(0001) surface of β-Si3N4 bearing 6.0 NH2 and 6.0 NH per square nanometer, band of the symmetric N-H stretch of weakly hydrogen-bonded NH2 bonded to Si (7 modes per cell) at the reacting site before the step N-H* + MoF6 → N-MoF5* + HF, 1.5 nm² cell; r²SCAN+rVV10 (remark: such values missed their lab check in r2SCAN+rVV10); lowest harmonic frequency in the band 3496 cm-1; ω_harm (highest mode of the band) 3500 cm-1
Si(110) surface with all other sites capped by H, band of the bend of GeH bonded to two Ge and two Si (2 modes per cell) at the reacting site after the step GeH3* → GeH* + H2(g) (at two bonded surface atoms (Ge-GeH3 and Ge-H)), 1.3 nm² cell; r²SCAN+rVV10 (remark: the product may have lower forms); lowest harmonic frequency in the band 544 cm-1; ω_harm (highest mode of the band) 578 cm-1
OH-terminated wurtzite ZnO(0001) (5.6 bridging OH nm⁻²), band of the rock of CH3 bonded to Si (mixed with the antisymmetric Si-C stretch of CH3 bonded to Si; the 2nd highest in wavenumber of 3 such; 2 modes per cell) at the reacting site after the step O-H* + SiMe3(NMe2) → O-SiMe3* + HNMe2, 1.1 nm² cell; r²SCAN+rVV10 (remark: such values missed their lab check in r2SCAN+rVV10; the slab has an unscreened polarization field; the product may have lower forms); lowest harmonic frequency in the band 741 cm-1; ω_harm (highest mode of the band) 751 cm-1
amorphous SiO2 surface carrying 4.1 × 10¹⁴ OH/cm², band of the bend of OH bonded to Si (mixed with the Si-O stretch of OH bonded to Si; the higher in wavenumber of 2 such; 2 modes per cell) at the reacting site before the step O-H* + O-MoCl4* → (O)2MoCl3* + HCl (earlier: MoCl5 binds at O-H and loses Cl as HCl), 1.5 nm² cell; r²SCAN+rVV10 (remark: such values missed their lab check in r2SCAN+rVV10; one small patch, and a learned potential made the glass); lowest harmonic frequency in the band 877 cm-1; ω_harm (highest mode of the band) 896 cm-1
AlN(10-10) slab with a single H adsorbed on every top-layer N and a single NH2 on every top-layer Al, band of the antisymmetric deformation of CH3 bonded to N (12 modes per cell) at the reacting site after the step N-H* + Hf(NMe2)4 → N-Hf(NMe2)3* + HNMe2, 0.9 nm² cell; r²SCAN+rVV10 (remark: noisy force constants; the product may have lower forms); lowest harmonic frequency in the band 1452 cm-1; ω_harm (highest mode of the band) 1506 cm-1; harmonic vibrational wavenumber for light polarised along the surface normal 1479 cm-1; IR frequency in the harmonic approximation, with the E-field along the surface 1472 cm-1
Ge(100)-(2×1), with one H on each dimer atom, band of the bend of GeH bonded to three Ge (2 modes per cell) at the reacting site after the step Ge-H* + HfCl4 → Ge-HfCl3* + HCl, 1.3 nm² cell; r²SCAN+rVV10 (remark: the product may have lower forms); lowest harmonic frequency in the band 551 cm-1; ω_harm (highest mode of the band) 573 cm-1
hydroxylated m-HfO2(001) with 7.6 bridging OH/nm², band of the bend of OH bonded to two Hf (the 2nd highest in wavenumber of 3 such; 4 modes per cell) at the reacting site before the step O-H* + HfCl4 → O-HfCl3* + HCl, 1.1 nm² cell; r²SCAN+rVV10 (remark: such values missed their lab check in r2SCAN+rVV10); lowest harmonic frequency in the band 720 cm-1; ω_harm (highest mode of the band) 732 cm-1